First-principles data

formula  symmetry  theory  DOS within ~0.4 eV of EF [states/eV per atom]  GH [GPa]  E_VRH [GPa]  maximum phonon frequency at Γ (simulation cell) [1/cm]  ΔH_mix relative to HfNi2Si2 (I4/mmm) and TaNi2Si2 (I4/mmm) [meV/atom]  isotropic Poisson ratio (VRH)
HfTaNi4Si4  Cmmm  HSEsol  0.344  88.33  233.0  547.5  9.337  0.319